First-principles data

HSE06 run on diamond cubic silicon, Fe–Ga complex (Fe(i)–Ga(Si)), charge 0, spin 3/2, about C3v symmetry, nucleus: Si with 4 Si at 2.35 to 2.39 Å and 1 Fe at 2.79 Å, 2.79 Å from the atom with the most spin, mean of 3 alike (remark: the isotropic part lacks core polarization) finished: ²⁹Si principal hyperfine coupling constant (smallest in magnitude) = -3.36 MHz, ²⁹Si A-tensor principal component of second-largest magnitude = -5.36 MHz, ²⁹Si principal hyperfine coupling constant of largest magnitude = -6.20 MHz